At the HSE06 level, monoclinic BaGe3Te4 (space group #6) shows an atomic volume of 32 Å3/atom. According to PBEsol+DMFT, monoclinic VSSe (space group #8) has a long-time d-shell moment in the paramagnet (maximum over sites) of 0.525 Bohr magnetons, a largest instantaneous d-shell moment m_inst of 1.845 Bohr magnetons and a quasiparticle mass renormalization of 1.521. According to HSE06, tetragonal TlHBr2 (space group #140) has a lattice parameter a of 7.495 Å, a lattice parameter c of 8.375 Å, a ρ of 5.156 g/cm³ and an average nearest-neighbor distance of 2.151 Å. At the r2SCAN level, rhombohedral yttrium scandium aluminum nitride (YSc2Al2N5) (space group #160) shows an average electron effective mass of 0.35 m₀.